Computed values

| crystal | symmetry | method | remark | BaMg6Zn4–SrMg6Zn4 mixing energy (P-6m2 endmembers as reference) [meV atom⁻¹] |
|---|---|---|---|---|
| BaSrMg12Zn8 | No. 187 | DFT-LDA | doubtful: it includes the strain energy of another functional's geometry | -0.406 |